r2SCAN gives a neutral vacancy on the silicon sublattice (site 4 of 6) in Ge₇Si₆Sn in Cm (42-atom simulation cell) a mean outward displacement of first-shell atoms from the defect site of -0.245 angstrom and a greatest distance moved by any host atom of 0.509 angstrom. TASK gives a (0001)-oriented MgNiO₃ surface in R3̄ (9.0 Å thick) a valence band maximum below the vacuum level of 7.68 eV. HSE12s predicts that arsenic replacing tin in hexagonal SnTi₃ (sublattice concentration 1/6) has an electronic density of states near the Fermi level (within about 0.4 eV) of 0.815 states/eV per atom. PBEsol predicts that a neutral vacancy on the palladium sublattice in Fe₄Pd₄Rh in I4/mmm (27-atom simulation cell) has an electronic density of states near the Fermi level (within about 0.4 eV) of 1.043 states/eV per atom, a spin polarization around the Fermi energy of -43.61 %, a M_tot per cell of 40.78 Bohr magnetons and a largest local spin magnetic moment μ_spin of 3.040 Bohr magnetons. PBEsol predicts that AgCl₆Fr₂Sc in Fm3̄m has a Poisson's ratio (Voigt–Reuss–Hill average) of 0.342, a polycrystalline longitudinal elastic wave velocity v_l of 3.127 km s⁻¹, a v_t (polycrystal) of 1.532 km s⁻¹ and a Debye temperature from elastic constants of 169.0 K. r2SCAN predicts that a (110)-oriented Bi₂CaIn₃ surface in C2/c (11.2 Å thick) has a surface energy σ of 0.27 J m⁻². r2SCAN+SOC gives a (010)-oriented Ca₃Ga₂Ge₄ surface in C2/m (8.2 Å thick) (remark: doubtful: the cells may differ in a second way, such as a distortion that only some of them made, so their differences needn't come from the stated change) an electron work function of 3.52 eV. HSE06 gives arsenic replacing bismuth in tetragonal scheelite BiO₄V (sublattice concentration 1/4) an energy of substitution of 0.98 eV. WC gives Co₄InMn₂Zn in P4/mmm a net magnetic moment μ of 0.97 μB per atom. r2SCAN gives a (100)-oriented film of AgGaSc (approximately 9 Å in thickness, {11-20}-oriented in the parent hexagonal frame, magnesium in place of the outermost silver) a calculated bandgap energy of 0.00 eV. PET-OMAD-S (machine-learned potential) predicts that a neutral Pt vacancy in ScTi2PtN in I4/mcm (30-atom cell, from the pure elements) has a formation energy E_f of 4.06 eV. PBEsol gives a (110)-oriented BiGa₂P surface in I4̄2d (8.3 Å thick) a valence band maximum below the vacuum level of 4.63 eV. HISS predicts that scandium replacing calcium (site 3 of 3) in Ca₅Ga₂N₄ in P2₁/c (sublattice concentration 1/20) (remark: doubtful: the run may have ended in a false, metastable or unconverged electronic or spin state) has a M_tot per cell of 1 Bohr magnetons. PBEsol gives Ca₃Pd₂Sn₃ in C2/m an electronic density of states near the Fermi level (within about 0.2 eV) of 0.432 states/eV per atom, a G_H of 26.77 GPa, a modulus of elasticity (Hill average) of 68.43 GPa, a Poisson's ratio (Voigt–Reuss–Hill average) of 0.278, a polycrystalline longitudinal elastic wave velocity v_l of 3.840 km s⁻¹ and a v_t (polycrystal) of 2.130 km s⁻¹. MACE-MPA-0 (machine-learned potential) gives a (100)-oriented Au₆Pd₂Ta surface in C2/m (11.7 Å thick) a surface energy σ of 0.92 J m⁻². HSE06 gives the (100) surface of InAlS2 in C2 (10.0 Å film) a CBM depth below vacuum of 3.02 eV. r2SCAN+SOC gives the (110) surface of TiRu2Ge in Fm-3m (10.6 Å film) a surface energy σ of 2.42 J m⁻². vdW-DF-cx gives a (112̄0)-oriented Al₂NiTi surface in P3m1 (9.8 Å thick) an electronic density of states near the Fermi level (within about 0.2 eV) of 0.808 states/eV per atom. HSE06 gives neutral tungsten on the tellurium site (next to 2 Mo and 1 W) in Mo₃Se₆Te₂W in Pm (vs. pure elements, 24 atoms/cell) (remark: doubtful: it includes the strain energy of another functional's geometry) a formation energy E_f of 5.48 eV. r2SCAN predicts that CdCu₂Mg₂PtY₃ in Amm2 has a 589 nm reflectivity of 59.34 %, a refractive index at 589 nm of 2.103, an optical constant k at λ = 589 nm of 3.325, a refractive index at 193 nm of 1.244 and an optical constant k at λ = 193 nm of 1.771. MACE-MPA-0 (machine-learned potential) gives Cu4In3Sn3BiSb in Pm an average volume per atom of 23.4 Å^3/atom. PBEsol predicts that a neutral Cd-on-Co antisite in CdCoC2O6 in R-3 (40-atom cell, from the pure elements) (remark: doubtful) has a formation energy E_f of -1.11 eV. r2SCAN gives a (110)-oriented AlCu₂Ta surface in P4/mmm (8.1 Å thick) an average nearest-neighbour interatomic distance of 2.530 angstrom, a film thickness t from the outermost nuclear positions of 6.476 angstrom and a shortest interatomic contact of 2.471 angstrom. r2SCAN gives a neutral C vacancy in Hf2InC MAX phase in P63/mmc (32-atom cell) an electronic density of states near the Fermi level (within about 0.4 eV) of 0.318 states/eV per atom.